Simulation summary

BiSb₃Se₂Te₄, 2D slab by SCAN → electron affinity 4.34 eV
Ga2AlAs2Sb (space group Cm), (010) surface, 6.3 Å film by GGA-PBE → electron affinity 4.73 eV
Si₂GeSn (space group R3m), (112̄0) face, H-terminated 10.3 Å slab by HSE → electron affinity 3.19 eV
MgCdS₂ (space group P3m1), (112̄0) face, t_film = 12.2 Å by HSE06@PBE → electron affinity 3.65 eV
gallium(II) sulfide (GaS), 2D slab by GGA-PBEsol → electron affinity 3.80 eV
rocksalt strontia, (110) face, t_film = 5.4 Å by GGA-PBE → electron affinity 1.83 eV; vs measured: SrO (Fm-3m): electron affinity 1 eV
WMoSe₄ (space group C2/m), 2D slab, 1 ML by PBE+D3(BJ) → electron affinity 3.66 eV
InGa₅Se₃Te₂S, 2D slab by WC (remark: doubtful) → electron affinity 3.70 eV
In2GaAlN4 (space group P3m1), (11-20) surface, 8.4 Å film by PBE0@PBE → electron affinity 4.03 eV
CsKH₂F₄ (space group I422), (100) face, t_film = 5.9 Å by HSE06@PBE (remark: doubtful: the cells may differ in a second way, such as a distortion that only some of them made, so their differences needn't come from the stated change) → electron affinity 0.98 eV
zinc(II) oxide (ZnO), slab model of the (101̄0) surface, about 11 Å thick, with cadmium in place of the outermost zinc by GGA-PBEsol → electron affinity 4.74 eV
CrBr3 (space group R-3), sheet, 2 layers by vdW-DF2 → electron affinity 5.23 eV